DFT results

Task: estimate the MACE-MPA-0 (machine-learned potential) result for Pb4Cu4TeSSe4 in P-1 (remark: without LO-TO splitting).
Answer: highest optical phonon frequency at Γ 180 1/cm

Task: estimate the HISS+SOC result for In2AsB2P5 in I-4m2.
Answer: calculated band gap 0.00 eV